Computed values

r2SCAN run on tetragonal MgZnSi₂As₄ in I4̄ finished: minimum Si–As interatomic distance = 2.36 Å, minimum Zn–As interatomic distance = 2.49 Å, minimum Mg–As interatomic distance = 2.57 Å